Computed values

Q: What does LAK on r2SCAN geometries give for an O atom (bonded to 3 In and 1 Zn at 2.11 to 2.16 Å) in amorphous indium zinc oxide with an atomic In:Zn ratio of 2:1 (defect-free, melt-quenched sample 3) (remark: such values missed their lab check; a learned potential made the glass)?
A: The ¹⁷O quadrupole coupling constant (C_Q) is -2.14 MHz.

Q: What does DD-PBE0 on HSE06 geometries give for F on O's site next to Zr on Hf's site in monoclinic HfO2 [P21/c] (charge 0, spin 1/2, on the O site with 3 Hf at a mean 2.08 Å, about C1 symmetry, nucleus: Zr with 6 O at 2.13 to 2.27 Å and 1 F at 2.22 Å, part of the defect and with the most spin) (remark: hardly checked against measurements for such a metal; much of the isotropic part may be the PAW potential's error; the isotropic part is numerically unsure by about 3 MHz; the orbital term is left out, and may be large; the isotropic part lacks core polarization)?
A: The ⁹¹Zr isotropic hyperfine coupling constant is 118 MHz.

Task: estimate the HSE06-D3(BJ)//r2SCAN+rVV10 result for the reaction SiHCl2* → SiHCl* + Cl* (decomposition of an adsorbed fragment; the group's Cl moves to a surface Si atom that is three or more bonds from its site, and its Si atom bonds to a surface Si atom that is two bonds from its site) at the two atoms of one dimer (Si-SiHCl2 and Si-H) on otherwise clean Si0.5Ge0.5(001)-2×1, strained to the lattice of Si (−2.0%) (2.36 nm² cell) (remark: not checked against measurements; a state with two lone dangling bonds may have a lower, spin-polarized form; one random arrangement of the alloy).
Answer: energy change of the reaction -0.46 eV

Q: What does LAK on r2SCAN geometries give for a Zn atom (bonded to 5 O; 3.33 Å from the defect) at interstitial H (charge -1; as H on metal; nearest metals Zn at 1.6 Å, Zn at 1.7 Å, In at 2.9 Å, In at 2.9 Å and Zn at 3.0 Å) in a-In–Ga–Zn–O with cation ratio In:Ga:Zn = 1:1:4 (remark: such values missed their lab check; a learned potential made the glass; usually not the lowest form at this charge)?
A: The nuclear quadrupole coupling constant C_Q of ⁶⁷Zn is -8.6 MHz.

Task: estimate the HSE06 result for the Ga$_{Al}$–V$_{Al}$ complex in AlN (aluminum nitride) (μ$_{tot}$(q = 0) = 3 μB, μ$_{tot}$(q = -1) = 2 μB).
Answer: (0/-) CTL above the VBM 1.99 eV and (0/-) CTL below the CBM 3.60 eV

Task: estimate the RPBE result for a single Ru adatom on the Cu(100) surface whose outermost layer is one-quarter Sn (remark: not checked against measurements; a lower site may have been missed; the adatom is metastable, as it's lower once it enters or rearranges the surface; it may sink or react before it hops; the adatom is partly embedded, or the surface buckles under it; the added element's arrangement is assumed).
Answer: activation energy for adatom hopping along the easiest direction 0.224 eV

Q: What does r2SCAN with semicore states give for an O atom (bonded to 2 In and 2 Ga at 1.94 to 2.31 Å) in amorphous In-Ga-Zn oxide (In:Ga:Zn = 1:4:1) (defect-free, quenched sample 7) (remark: such values missed their lab check; a learned potential made the glass)?
A: The ¹⁷O quadrupole coupling constant (C_Q) is 1.36 MHz.

Q: What does r2SCAN give for a Ga atom (bonded to 4 O; 2.31 Å from the defect) at interstitial H (charge -1; as a hydroxyl; nearest metals Ga at 2.3 Å, Ga at 2.5 Å, Ga at 2.6 Å, Ga at 2.7 Å and Ga at 2.7 Å) in amorphous indium gallium oxide with an atomic In:Ga ratio of 1:5 (remark: not checked against measurements; a learned potential made the glass; metals trap two of the electrons, and in HSE06 such forms are almost never as stable as charge +1; includes a lasting rearrangement of the glass; without the cell's charged background, about 0.2 eV higher per unit of positive charge; with the core hole its sign may differ)?
A: The initial-state Ga 1s core-level binding energy shift relative to the Ga average in the defect-free film is -0.45 eV and the initial-state ΔBE(Ga 1s) vs. the same atom without the defect is -0.43 eV.

Task: estimate the r2SCAN result for an In atom (neighbours O at 2.10, 2.11, 2.12, 2.39 and 2.48 Å; nearest metal Ga at 2.92 Å; 2.01 Å from the defect) at an O vacancy with one H 4.0 Å away (charge 0; as H on metal; the missing O was bonded to 2 In and 2 Zn; the metals nearest to the vacant site are Ga at 1.8 Å, In at 2.0 Å, Zn at 2.1 Å, Zn at 2.8 Å and Zn at 3.3 Å) in a-In–Ga–Zn–O with cation ratio In:Ga:Zn = 1:1:2 (remark: not checked against measurements; a learned potential made the glass; this method's Ga and In couplings were 30 to 70% too small in two measured radicals; the isotropic part lacks core polarization; this form is never the stable one in HSE06).
Answer: ¹¹⁵In isotropic hyperfine coupling constant 654 MHz, weakest principal hyperfine coupling to the indium-115 nucleus 623 MHz, principal hyperfine parameter A$_{ii}$ of ¹¹⁵In (second largest in magnitude) 627 MHz and strongest principal hyperfine coupling to the indium-115 nucleus 711 MHz

Task: estimate the DD-PBE0 on HSE06 geometries result for Mg on Si's site next to interstitial F in 4H-SiC [P63mc] (4H polytype, charge +1, spin 1, on the quasi-cubic site of Si, about Cs symmetry, nucleus: Si with 4 C at 1.85 to 1.89 Å, 1.85 Å from the atom with the most spin, mean of 2 alike, the lower in isotropic coupling's size of 2 such) (remark: the isotropic part lacks core polarization).
Answer: ²⁹Si isotropic hyperfine coupling constant 12.2 MHz and axial spin-dipolar term b of the ²⁹Si A-tensor (A∥ = a$_{iso}$ + 2b) -0.12 MHz

Q: What does PBEsol on rescaled r2SCAN geometries give for a free-standing 1.58 nm diameter [100] nanowire of Al3Ti [I4/mmm] (D022 structure, 48 atoms per repeat, as Al36Ti12, 300 K, current along the wire) (remark: not checked against measurements; functionals differ widely on its moments)?
A: The ballistic conductance at -0.2 eV relative to the Fermi level is 8.87 G₀, the ballistic conductance at -0.1 eV relative to the Fermi level is 8.76 G₀, the ballistic conductance at +0.1 eV relative to the Fermi level is 8.90 G₀ and the ballistic conductance at +0.2 eV relative to the Fermi level is 9.31 G₀.

Q: What does r2SCAN ΔSCF give for the Zn$_{Cu}$–V$_{O}$ complex in Cu$_2$O (dicopper oxide) [Pn$\bar{3}$m, cubic] (charge -1, atom: Cu with 1 O at 1.94 Å, 2 Cu at 2.34 to 2.38 Å and 1 Zn at 2.58 Å, 1.5 Å from the defect) (remark: such values missed their lab check, which had only other elements)?
A: The Cu 2p initial-state CLS vs. defect-free bulk is -0.41 eV.

Task: estimate the r2SCAN result for substitutional Mn on the Co site at the coincidence-site interface of Si-terminated CoSi$_2$(111) and Si-terminated 3C-SiC(111) (substituting on the most compressed Co site, one solute atom per 1.10 nm², matched at 9:13 surface cells, rotated by 13.9°, SiC strained by 1.5% and 1.5%) (remark: not checked against measurements; an idealized interface, with no sites tried inside the SiC).
Answer: bulk-to-segregation-site energy difference for the solute, substitutional in bulk CoSi$_2$ as reference (negative = exothermic segregation) -0.12 eV

Q: What does rev-vdW-DF2 give for single H atom on Al$_3$Sc(111) terminated by both Al and Sc, bearing 3.0 C5H5 per nm² (surface cell area 2.03 nm²) (remark: this method missed its lab check on clean surfaces; the surface itself rearranges; may include a further rebuilding of the surface)?
A: The E$_{form}$ (ref. H$_2$(g)) is -0.32 eV.

Q: What does rev-vdW-DF2//r2SCAN+rVV10 give for the reaction F(g) → F(surface) on GaAs(110) slab, initially bare, with F surface coverage of 8.9 atoms per square nanometre (1.35 nm² surface cell) (remark: r2SCAN+rVV10 missed its lab check on metals; a rebuilt layer, which a real surface needn't reach)?
A: The average reaction energy from zero to this coverage is -4.50 eV.

Task: estimate the r2SCAN with semicore states result for an In atom (bonded to 6 O at 2.18 to 2.29 Å) in non-crystalline In$_2$O$_3$ (defect-free, melt-quenched sample 5) (remark: such values missed their lab check, which had only other elements; a learned potential made the glass).
Answer: QCC C_Q for In-115 189 MHz

Q: What does r2SCAN on HSE06 geometries give for the Ca$_{Ga}$–Zn$_{Ga}$ complex in beta-gallia (charge -1, spin 1/2, on the Ga site with 4 O at a mean 1.84 Å and the Ga site with 6 O at a mean 2.00 Å, about C1 symmetry, nucleus: O with 3 Ga at 1.86 to 1.98 Å, 2.98 Å from the atom with the most spin) (remark: in a test radical the isotropic part was over 25% off the all-electron value)?
A: The isotropic ¹⁷O hyperfine constant A$_{iso}$ is -3.49 MHz and the electron–nuclear dipolar coupling constant T for ¹⁷O (A∥ = A$_{iso}$ + 2T) is -5.58 MHz.

Q: What does r2SCAN give for N_O-H complex near the a-SiO$_2$/a-InGaZnO$_4$ interface (a-InGaZnO$_4$ side of interface 1, d = 1.3 Å) (remark: one site in one model; not checked against measurements)?
A: The detachment energy of hydrogen as a free atom, with the charge state staying at 0 is 4.63 eV and the E$_{bind}$ of H (isolated-atom reference, positive = stable against loss of the atom), E$_F$ at the amorphous InGaZnO$_4$ CBM is 4.44 eV.

Task: estimate the r2SCAN with HSE06 band edges result for Bi$_{In}$ in InAl$_3$As$_4$ [P$\bar{4}$3m, cubic] (chemically ordered alloy) (remark: spin-orbit coupling matters here, and is left out).
Answer: (2+/+) CTL above the VBM 0.48 eV, (2+/+) CTL below the CBM 1.67 eV, (+/0) CTL above the VBM 1.01 eV and (+/0) CTL below the CBM 1.14 eV

Q: What does r2SCAN give for an In atom (bonded to 5 O; 2.67 Å from the defect) at interstitial H (charge -1; as a hydroxyl; nearest metals Zn at 2.6 Å, In at 2.7 Å, Ga at 3.4 Å, Ga at 3.5 Å and Zn at 3.6 Å) in a-InGaZnO$_4$ (low density, 5.24 g/cc) (remark: such values missed their lab check, which had only other elements; a learned potential made the glass; metals trap two of the electrons, and in HSE06 such forms are almost never as stable as charge +1; includes a lasting rearrangement of the glass)?
A: The QCC C_Q for In-115 is 279 MHz and the asymmetry parameter η of the electric field gradient tensor is 0.52.

Q: What does r2SCAN+rVV10 give for the TaN/Al$_{0.86}$B$_{0.14}$N/TaN stack in short circuit ((0001)-oriented wurtzite film, Ta-terminated (111) electrodes) (8 cation planes thick, ordered alloy with zigzag chains of the rarer cation, rock-salt TaN strained to fit the film, single domain, at the interface that the polarization points toward) (remark: not checked against measurements; an interface reacted; the film reconstructed here)?
A: The areal density of B(film)–Ta(electrode) contacts is 1.8 per nm², the smallest interatomic separation between film-side B and electrode-side Ta is 2.87 angstrom and the average B(film)–Ta(electrode) contact distance is 2.87 angstrom.

Q: What does RPBE//rev-vdW-DF2 give for the reaction TiCpCl3* → TiCl3* + (Cp)* on Si/Ti-terminated C54-TiSi2(131) (axes a < b < c) (remark: it probably has a faster way to split; DFT didn't follow the whole path)?
A: The activation energy from the adsorbed reactant is 1.23 eV and the E$_{TS}$ − E(gas-phase reactant) is 0.29 eV.

Task: estimate the r2SCAN molecular dynamics result for the recoil ejection of F from the surface of clean TiN(100) after replacing N with 3 F at 8.4 nm⁻² (outermost F atom with 1 F-Ti bond to the surface, 7.522 eV recoil along the outward surface normal, 0.71 nm² cell, 0 K, single trajectory) (remark: the fragment may still share charge with the slab where its flight was stopped).
Answer: change in potential energy ΔU at t = 6.35 fs 1.23 eV, change in potential energy ΔU at t = 13.54 fs 2.71 eV, change in potential energy ΔU at t = 20.4 fs 3.60 eV, change in potential energy ΔU at t = 29.74 fs 4.38 eV, change in potential energy ΔU at t = 40.13 fs 4.89 eV and change in potential energy ΔU at t = 51.31 fs 5.16 eV

Task: estimate the transition-state theory with Eckart tunneling on ωB97M-V//ωB97X-D3(BJ) result for the gas-phase reaction Ru(cyclo[CHCHCHCHN])(EtCp) + Si(OH)3(Si(OH)3) → Ru(cyclo[CHCHCHCHN])(Si(OH)3) + Si(OH)3(cyclo[C(CH2CH3)CHCHCHCH]) (second reactant: a molecular model of an oxygen vacancy, which is an Si-Si bond; surface modeled: silica) (remark: not checked against measurements; in ωB97M-V at 300 °C it's limited by the products' separation, so only an upper bound; the new group bends back onto the metal, which a surface may not allow).
Answer: log10(k$_∞$/k$_{coll}$) at 100 °C -38.5, log10(k$_∞$/k$_{coll}$) at 200 °C -30.2, log10(k$_∞$/k$_{coll}$) at 300 °C -24.8 and log10(k$_∞$/k$_{coll}$) at 400 °C -21.0

Q: What does r2SCAN+rVV10 give for one B atom on free-standing monolayer 1H-WS2 with one S vacancy in the upper face (remark: r2SCAN+rVV10 missed the one such barrier measured; bonds of the sheet break open)?
A: The energy at the translocation transition state referenced to the gas-phase atom is -2.17 eV and the saddle-point energy for passage through the sheet, relative to the pristine-sheet adatom is -0.12 eV.

Q: What does RPBE on rescaled rev-vdW-DF2 geometries give for H absorbed interstitially just under the (10$\bar{1}$0) surface of Ru (most favorable subsurface site in the 2.15–4.3 Å depth range for the most weakly adsorbed atom at a coverage of 10.1 H atoms per nm² (7 per supercell), the rest left on the surface) (remark: the same calculation in rev-vdW-DF2 missed its lab check on pure metals)?
A: The ΔE vs. H(ads) is 0.74 eV.

Q: What does LAK on r2SCAN geometries give for an H atom (neighbours In at 1.84 Å (which has 5 O), Zn at 2.12 Å (4 O), In at 2.30 Å (4 O); nearest O at 2.45 and 2.53 Å) at an O vacancy with one H 2.1 Å away (charge -1; as H on metal; the missing O was bonded to 3 In and 1 Zn; the metals nearest to the vacant site are Zn at 1.7 Å, In at 1.7 Å, In at 2.1 Å, In at 2.6 Å and Zn at 3.6 Å) in a-In–Ga–Zn–O with cation ratio In:Ga:Zn = 2:1:2 (remark: such values missed their lab check, which had only other elements; a learned potential made the glass; it may ionize in a larger cell; metals trap two of the electrons, and in HSE06 such forms are almost never as stable as charge +1)?
A: The electric quadrupole coupling constant C_Q of the ²H nucleus is 0.041 MHz and the asymmetry parameter η of the electric field gradient tensor is 0.56.

Task: estimate the dielectric-dependent range-separated hybrid r2SCAN result for the P_Se defect in freestanding single-layer 2H-WSe$_2$ at −2% biaxial strain (remark: depends on the cell's size; such values missed their lab check).
Answer: (0/-) CTL above the VBM 0.81 eV, (0/-) CTL below the CBM 1.86 eV and vacuum-referenced (0/-1) charge transition level -4.89 eV

Task: estimate the optB88-vdW//rev-vdW-DF2 result for hydrogen transfer to the surface (SiH$_4$* → SiH$_3$* + H*) on Si-terminated Mo$_3$Si(110) with an initial Si adatom density of 17.7 nm⁻² (surface cell area 1.35 nm²) (remark: not checked against measurements; the surface itself rearranges; the layer rearranges into a lower form than its reference; the search may have missed a lower arrangement of the layer).
Answer: reaction energy with each species adsorbed separately -0.53 eV

Q: What does rev-vdW-DF2 give for the reaction Rh(C2H4)2(Cp)* → Rh(C2H4)2* + (Cp)* on Rh(111) precovered with 10.2 O per nm² (surface cell area 1.57 nm²) (remark: this method missed its lab check on clean surfaces' barriers; the barrier may be too high, as the path starts above the reactants' lowest state; DFT didn't follow the whole path)?
A: The E$_{TS}$ − E(gas-phase reactant) is 0.31 eV.

Q: What does LDA give for a (001)-oriented SrTiO$_3$/CaTiO$_3$ perovskite superlattice (1 and 3 cation planes in turn, stress-free, space group Pmc21, pseudocubic axes a ≤ b, single domain at 0 K and fixed strain) (remark: the same calculation in r2SCAN+rVV10 missed its lab check; functionals disagree over twofold along one direction; the cell is polar, so this may be a frozen ferroelectric's response; omits the quantum motion that keeps real SrTiO3 non-polar)?
A: The Tr(ε$_{static}$)/3 is 250, the cross-plane static dielectric constant κ is 199, the static dielectric tensor component ε$_{aa}$ is 275, the b-axis static k value is 275 and the static dielectric constant along c is 199.

Q: What does HSE06 on r2SCAN+rVV10 geometries give for monoclinic (P21/c) ZrO2 with Sc on 3.12% of the cation sites and V on 3.12% of the cation sites (stress-free, one quasi-random Zr30ScVO64 cell) (remark: not checked against measurements)?
A: The calculated bandgap energy (counting any defect levels) is 3.16 eV.